DFT results

DFT-r2SCAN gives TiMnAs in Pnma an electronic DOS at the Fermi energy of 0.26 per eV per atom.